DFT results

| compound | space group | case | method | remark | result |
|---|---|---|---|---|---|
| (100)-oriented SmBS3 surface | #33 | terminated by half a layer of S, with Sm, B, S, S, S, S, B, Sm and 2 S beneath, from the bulk band edges | hybrid DFT (HSE06) | 4f levels left out | ionization energy 6.59 eV |
| Sc2Ge1.3Si0.7O7 | #12 | statistically disordered mixed crystal | hybrid DFT (HSE06) | - | calculated Eg (with SOC) 6.46 eV; calculated minimum direct band gap 6.61 eV; calculated Eg bowing factor 0.07 eV |
| corundum-type Mg4Ta2O9 | P-3c1 | Ta on Mg's site, site 4d at 1/3 2/3 0.31, in the growth that favours it most | r²SCAN with HSE06 band edges | - | formation energy at the VBM for charge state +3 -10.71 eV; formation energy at the VBM for charge state +2 -6.62 eV; formation energy at the VBM for charge state +1 -2.42 eV; formation energy at the VBM for charge state 0 2.53 eV; formation energy at the VBM for charge state -1 7.62 eV; formation energy at the VBM for charge state -2 13.38 eV |
| (10-2)-oriented Ag2F5 surface | #2 | F-terminated, with F and F beneath, from the bulk band edges | hybrid DFT (HSE06) | - | conduction band minimum below the vacuum level 7.53 eV |
| huntite (CaMg3(CO3)4) | - | Mg_i | DD-RSH-CAM | further charges may be stable | ε(2+/+) − Ev 6.57 eV; Ec − ε(2+/+) 3.57 eV; ε(+/0) − Ev 7.05 eV; Ec − ε(+/0) 3.10 eV |
| Al2SbAs | P-4m2 | (100) surface, ending in AlSb over AlAs, from the bulk band edges | r²SCAN+rVV10 | - | ionization energy 5.27 eV |
| (10-10)-oriented Ba3Cr2WO9 surface | #194 | terminated by 2 O, with Ba2Cr2O2 beneath | r²SCAN+U | - | filled surface-state level above Ev 0.48 eV; mean in-plane tensile surface stress 0.0 N/m |
| BaIn2O4 | #11 | In_Ba | r²SCAN with HSE06 band edges | further charges may be stable | 0–0 transition energy for hole capture starting from charge state -1 2.63 eV; lattice relaxation energy for hole capture by the -1 charge state 1.11 eV; avg. phonon energy (h⁺ capture at q = -1) 34 meV; HR factor S, lower limit (h⁺ capture, charge state -1) 32.9; classical barrier height Eb for nonradiative h⁺ capture at q = -1 0.52 eV; free-to-bound emission peak (radiative hole capture, initial q = -1) 1.52 eV |
| (010)-oriented lanthanum metaphosphate surface | #20 | terminated by 2 O, with 2 P beneath, from the bulk band edges | DFT (r2SCAN) | - | ionization energy 10.31 eV |
| Sr2Zr7O16 | #148 | vacancy-mediated O self-diffusion, ion charge: -2, path: the easiest | HSE06 on a learned potential's paths | - | diffusion barrier 1.34 eV |
| (011)-oriented AgMnSnS4 surface | #74 | terminated by half a layer of Sn, with Ag beneath, from the bulk band edges | DFT (r2SCAN) | - | ionization energy 5.36 eV |
| monoclinic HfO2 | P21/c | Mg on Hf's site next to Sr on Hf's site | DFT (r2SCAN) | the host may rearrange around Mg_Hf–Sr_Hf(+1); a lower state of Mg_Hf–Sr_Hf(+1) may be missing; the host may rearrange around Mg_Hf–Sr_Hf(0) | ε(+/0) − Ev 0.06 eV |